additional iridium atom in the amorphous GeS2 matrix, charge -1, mean over cells' lowest sites
functional: r2SCAN
remark: a learned potential made the glass; the guest binds to a flaw of the glass in some cells
QB(Ir): 0.03 e
total magnetic moment: 0.0 Bohr magnetons

an extra Ir atom in amorphous Ta2O5, charge 0, mean over cells
functional: r2SCAN
remark: a learned potential made the glass
Bader atomic charge of Ir at the TS of the hop: 0.29 e
total spin moment at the transition state (TS) of the hop: 1 Bohr magnetons
nearest-neighbour distance of Ir at the migration saddle point: 1.95 Å
saddle-point strain energy of the amorphous network during migration: 2.20 eV

additional iridium atom in the amorphous Y2Si2O7 matrix, charge +1, mean over cells
functional: r2SCAN
remark: a learned potential made the glass
Q_Bader(Ir) at the initial minimum of the migration path: 0.45 e
M_tot at the migration IS: 0.0 Bohr magnetons
NN distance of Ir (initial state, IS, of the migration path): 2.03 Å
initial-state strain energy of the glass matrix for migration: 1.16 eV

Nb4N3 (I4/mmm), iridium substitutional on nitrogen (Ir_N), the lowest of the inequivalent sites
functional: r2SCAN
net Bader charge of iridium: -1.68 e
magnetic moment on the Ir atom: 0 Bohr magnetons
V_rel: 16.2 Å3
d_min(Ir-Nb): 2.40 Å
d_min(Ir-N): 3.12 Å

TaN (P-62m), Ir on Ta's site, the lowest of the inequivalent sites
functional: r2SCAN
net Bader charge of iridium: -0.22 e
magnetic moment on the Ir atom: 0 Bohr magnetons
V_rel: 0.2 Å3
d_min(Ir-N): 2.11 Å
d_min(Ir-Ta): 2.42 Å

Ir(111) (clean surface), surface Ir atom (bonded to 9 Ir, and to C of the adsorbate; 0.1 Å above the adsorbate-free surface's top heavy atom; one of 2 alike) beside intact adsorbed CH2, coverage 0.98 per nm²
functional: r²SCAN on r²SCAN+rVV10 geometries
remark: at best metastable, as a reacted form is lower
net Bader charge of the iridium atom in the ground state: 0.05 e
final-state Bader charge of Ir, including the core-hole charge: -0.12 e

zirconium mononitride (Fm-3m), iridium diffusing by the vacancy mechanism, on N's site, paired with a vacancy of N
functional: r2SCAN
iridium Bader net charge in the minimum-energy state: -1.97 e
Ir magnetic moment in the lowest-energy configuration: 0 Bohr magnetons
ΔV_rel (ground state): 17.3 Å3
shortest Ir–Zr interatomic distance in the most stable configuration: 2.47 Å